Calculated properties

Calculations on a vanadium substitutional on Si in 4H-SiC (4H polytype, charge -1, spin 1, on the quasi-cubic site of Si, about C3v symmetry, nucleus: Si with 4 C at 1.85 to 1.91 Å, 3.05 Å from the atom with the most spin, mean of 3 alike) with HSE06 (remark: the isotropic part lacks core polarization) yield a ²⁹Si principal hyperfine coupling constant (smallest in magnitude) of -15.5 MHz, a middle principal silicon-29 HFC value by magnitude of -15.8 MHz and a largest-magnitude principal value of the ²⁹Si hyperfine tensor of -18.3 MHz.
Calculations on a Ni interstitial defect complexed with a substitutional B atom ($\mathrm{Ni_{i}}$–$\mathrm{B_{Si}}$) in diamond cubic Si in Fd-3m, #227 (charge 0, spin 1/2, about Cs symmetry, nucleus: Si with 4 Si at 2.35 to 2.37 Å, 4.68 Å from the atom with the most spin) with HSE06 (remark: the isotropic part lacks core polarization) yield a ²⁹Si principal hyperfine coupling constant (smallest in magnitude) of -10.1 MHz, a middle principal silicon-29 HFC value by magnitude of -10.5 MHz and a largest-magnitude principal value of the ²⁹Si hyperfine tensor of -16.7 MHz.
Calculations on C on O's site next to interstitial Cu in α-quartz SiO2 in P3221 (charge +2, spin 1/2, about C1 symmetry, nucleus: Si with 3 O at 1.59 to 1.60 Å and 1 C at 1.85 Å, 1.85 Å from the atom with the most spin) with HSE06 (remark: may be spin-contaminated; the isotropic part lacks core polarization) yield a ²⁹Si principal hyperfine coupling constant (smallest in magnitude) of 29.2 MHz, a middle principal silicon-29 HFC value by magnitude of 35.6 MHz and a largest-magnitude principal value of the ²⁹Si hyperfine tensor of 37.8 MHz.